Computed values

## RbAuTeSe₂ (C2/c, no. 15)
DFT-PBEsol results
formation energy: -0.42 eV/atom

## ZnSc₂GeN₄ (Pm, no. 6)
DFT-PBEsol results
formation energy: -0.93 eV/atom

## NbCu (P4/mmm)
DFT (LDA) results
formation energy: 0.06 eV/atom

## Nb2H (C2/m)
RPA@r2SCAN results
formation energy: -0.12 eV/atom